Calculated properties

## P substituting for Co at the coincidence interface of B20 CoSi(001) with N-terminated TiN(111), one solute atom per 1.15 nm², matched at 6:15 surface cells, rotated by 0°, TiN strained by 1.5% and -2.4%
GGA-PBEsol results
remark: not checked against measurements; an idealized interface, with no sites tried inside the TiN; the interface was relaxed in a higher electronic state; the solute relaxes over 1 Å off that site
energy of the solute at its most stable segregation site minus that on a substitutional site in bulk CoSi: -3.26 eV